Task: estimate the r²SCAN result for the (2 0 1) surface plane of tetragonal Lu-Cu-Sn compound Lu2Cu2Sn (No. 127).
Answer: specific surface energy 1.24 J/m^2